Calculated properties

At the HISS level, TiTaCo$_3$Ag (R3m) (with the lattice vectors of TiTaCo$_3$Cu) shows a theoretical band gap E$_g$ of 0.00 eV. According to r2SCAN, K$_2$MoO$_4$ (Fd$\bar{3}$m) (with the lattice vectors of Ag$_2$MoO$_4$) has a theoretical band gap E$_g$ of 5.13 eV.